First-principles data

[r2SCAN+U] La16ZnNi7Ir8O48 in P-1: enthalpy of formation = -2.50 eV per atom
[r2SCAN+rVV10] LiPrP in P63/mmc: enthalpy of formation = -1.17 eV per atom
[r2SCAN+rVV10] Sc₂SnO₂ in I4/mmm: enthalpy of formation = -2.73 eV per atom
[r²SCAN] Sm₃AgN in Pm-3m: enthalpy of formation = -0.75 eV per atom